Computed values

When the neutral P vacancy (site 2 of 6) in ordered Ta$_{0.5}$Nb$_{0.5}$P (Cm, No. 8) (36-atom host supercell, chemical potentials taken from the elemental phases) is calculated with GGA-PBEsol, the formation energy is 4.4 eV. We ran r2SCAN meta-GGA on the (110) surface of FeCo2Pt (Pmmm) (6.3 Å film) (remark: doubtful: it includes the strain energy of another functional's geometry) and found that its E$_{surf}$ is 1.9 J/m^2. When a neutral Bi-on-Se antisite in a sheet of BiSbSeTe2 (20-atom cell) is calculated with r2SCAN meta-GGA, the net spin magnetic moment per cell is 0.997 Bohr magnetons and the maximum spin magnetic moment on a single atom is 0.248 Bohr magnetons. When intermetallic CoAl$_6$ (100) (I4/mmm, No. 139) (4.2 Å thin film) is calculated with optB88-vdW (remark: doubtful: it includes the strain energy of another functional's geometry), the E$_{surf}$ is 1.5 J/m^2. When a (010) slab of Ag$_2$O$_3$ (silver(III) oxide) (Fdd2, No. 43) (9.7 Å thin film) is calculated with GGA-PBE, the calculated band gap is 0.2 eV. We ran PET-OMat-S (machine-learned potential) on Nb2WCrN2 (P4mm) and found that its frequency of the lowest Γ-point optical mode (negative values denote imaginary frequencies) is 118.6 cm⁻¹. We ran GGA-PBEsol on Ga2AlN3 (Cm) and found that its unit-cell edge length a is 16.40 Å, its b is 3.158 Å, its c lattice constant is 5.126 Å and its β (conventional cell) is 90.03 °. We ran GGA-PBEsol on the neutral C interstitial in tantalum molybdenum nitride TaMoN$_2$ (P$\bar{3}$m1, No. 164) (supercell of 36 atoms) and found that its N(E) within ~0.4 eV of E$_F$ is 0.365 states/eV per atom. When a N-on-O substitution (4-fold site) in barium zirconium lead oxide Ba$_2$ZrPbO$_6$ (I4/m, No. 87) (dopant: N, 8.33%) is calculated with GGA-PBEsol, the net spin magnetic moment per cell is 1 Bohr magnetons and the maximum spin magnetic moment on a single atom is 0.648 Bohr magnetons. We ran MACE-MPA-0 (machine-learned potential) on neutral antisite S on the Te sublattice (site 1 of 2) in ordered SnS$_{0.25}$Se$_{0.25}$Te$_{0.5}$ (P2/m, No. 10) (-1.5% biaxial epitaxial strain on (001) (ordered-phase indexing), 32-atom simulation cell, elemental phases as reference) and found that its formation energy is -0.1 eV. When the neutral Al vacancy (site 2 of 4) in ordered Ga$_{0.5}$Al$_{0.5}$As$_{0.5}$Sb$_{0.5}$ (Pm, No. 6) (32-atom host supercell, chemical potentials taken from the elemental phases) is calculated with PET-OMat-S (machine-learned potential), the formation energy is 2.1 eV. When SiGe (Pmma) is calculated with GGA-PBEsol, the calculated width of the largest electronic gap close to E$_F$ is 0.293 eV and the calculated HOMO-LUMO energy gap ΔE$_{HL}$ is 0.293 eV. Experimentally, Si0.5Ge0.5 (alloy, amorphous) has an optical gap of 1.43 eV (film, hydrogenated a-Si,Ge:H, about 50 at.% Ge, magnetron sputtered, Tauc plot).